Computed values

crystal  space group  case  functional  remark  result
SrPtGa3  C2/c, No. 15  Si on the Ga site (5-fold site), 1 in 18  PET-MAD-S 1.6 (machine-learned potential)  -  substitution energy E_sub -0.01 eV
In2CrTeO8  Cmmm  (010) surface, 3.4 Å film  r2SCAN  -  nearest-neighbor distance averaged over all atoms 1.966 Å; distance between the top and bottom atomic planes of the slab 2.429 Å; minimum nearest-neighbour distance 1.924 Å
FeSO4F  C2/c, No. 15  Ni on the Fe site, 1 in 4  HLE16  not the ground state  M_tot per cell 18 μB; largest local magnetic moment (spin contribution) 4.111 μB
CdIn2O4  I4_1/amd, No. 141  Hf on the In site, 1 in 8  r2SCAN  -  unit cell dimension a 6.540 Å; lattice constant c 9.260 Å; average distance from the impurity site to the 6 nearest atoms 2.100 Å; change in cell volume per atom 0.917 %
MgAu5Bi  P4/mmm  neutral Au interstitial, 28-atom cell  r2SCAN  -  D(E) averaged from about 0.4 eV below to about 0.4 eV above EF 0.322 states/eV per atom
BaPd2Ge  P6_3/mmc, No. 194  -  PBEsol  -  D(E) averaged from about 0.4 eV below to about 0.4 eV above EF 0.560 states/eV per atom
(100)-oriented Y4Ga2O surface  I4/mmm, No. 139  9.0 Å film  LDA  doubtful: it includes the strain energy of another functional's geometry  surface energy per unit area 1.23 J/m2
V8Mo3  C2/m, No. 12  -  PET-MAD-S 1.6 (machine-learned potential)  -  atomic volume 14.0 Å³/atom
CoIn2  Fddd  (010) surface, 4.7 Å film  HSE06  doubtful: it includes the strain energy of another functional's geometry  surface energy per unit area 0.31 J/m2
(100)-oriented TiNi3 surface  I4/mmm, No. 139  5.3 Å film  PBEsol  -  D(E) averaged from about 0.2 eV below to about 0.2 eV above EF 1.089 states/eV per atom
SrIr4In6  I-42m, No. 121  -  MS0  doubtful: it includes the strain energy of another functional's geometry  ΔHf -0.20 eV per atom
(010)-oriented Sc3AsTe2 surface  C2/c, No. 15  18.0 Å film  HSE06  doubtful: it includes the strain energy of another functional's geometry  surface energy per unit area 1.15 J/m2
NaBaAgSnS4  I-4, No. 82  -  revTPSS  doubtful: it includes the strain energy of another functional's geometry  ΔHf -1.02 eV per atom
CaCo2P2  P4/nmm  (100) surface, 11.5 Å film  PBEsol  -  nearest-neighbor distance averaged over all atoms 2.323 Å; distance between the top and bottom atomic planes of the slab 10.01 Å; minimum nearest-neighbour distance 2.133 Å
Nb3Au  Pm-3n  Pt substituting for Nb, 1 in 24  HSE06  -  substitution energy E_sub -1.38 eV
Cu3PS4  P-43m, No. 215  neutral Cu monovacancy, 32-atom cell, from the pure elements  r2SCAN  -  formation energy 0.28 eV
(010)-oriented Pd8GaTe2 surface  P-1, No. 2  12.0 Å film  rev-vdW-DF2  -  theoretical bandgap 0.00 eV
Cd6ZnS4Se3  R3m, No. 160  neutral Se monovacancy (site 3 of 3), 42-atom cell, from the pure elements  r2SCAN  -  formation energy 2.86 eV
Mg3La2Zn3  R3m  Ni substituting for Zn (site 1 of 3), 1 in 12  PBEsol  -  D(E) averaged from about 0.4 eV below to about 0.4 eV above EF 0.483 states/eV per atom
Hg6ZnSe3Te4  Cm, No. 8  -  r2SCAN  -  unit cell dimension a 7.760 Å; lattice parameter b 4.480 Å; lattice constant c 25.84 Å
TiMo7  P4/mmm, No. 123  neutral Ti monovacancy, 32-atom cell  HSE06  -  D(E) averaged from about 0.4 eV below to about 0.4 eV above EF 0.529 states/eV per atom
(010)-oriented double perovskite LiLa2NbO6 surface  -  11.5 Å film  PBEsol  -  IP 5.65 eV
VMnGaC  P-3m1, No. 164  neutral Mn monovacancy, 32-atom cell  PBEsol  -  D(E) averaged from about 0.4 eV below to about 0.4 eV above EF 0.607 states/eV per atom; near-EF spin polarization 5.92 %; M_tot per cell 13.94 μB; largest local magnetic moment (spin contribution) 2.017 μB
Ge3Si2C  I-4m2, No. 119  -  PBEsol  without LO-TO splitting  top zone-centre optical mode 536 1/cm